Simulation summary

Q: What does GGA-PBEsol give for BaSr2NiS2O2 [P1] (remark: doubtful: the cell and its end members may not have kept one structure)?
A: The ΔH_mix relative to BaSr2NiO4 (C2/c) and BaSr2NiS4 (C2/c) is 74.36 meV atom⁻¹.

Task: estimate the GAM result for Ba2Sr4Ni2SO7 [No. 2] (remark: doubtful: it includes the strain energy of another functional's geometry).
Answer: ΔH_mix relative to BaSr2NiO4 (C2/c) and BaSr2NiS4 (C2/c) 33.59 meV atom⁻¹